First-principles data

Within MS1, neutral C at an interstitial site in In$_2$PdPt$_2$Ti$_3$Zn [No. 38] (27-atom host supercell, chemical potentials taken from the elemental phases) (remark: doubtful: it includes the strain energy of another functional's geometry) is found to have a formation enthalpy of 1.32 eV.
A neutral Tl monovacancy in Br$_2$Cl$_4$Tl$_2$W [No. 12] (36-atom host supercell, chemical potentials taken from the elemental phases) was studied in r²SCAN, where its formation enthalpy equals 0.87 eV.